crystal; space group; functional; result
TaNb3As4Se4; C2; MACE-MPA-0 (machine-learned potential); V/N 18.9 Å³ per atom
Fe2IrB3; R32; HSE06 hybrid DFT; bulk modulus K 331 GPa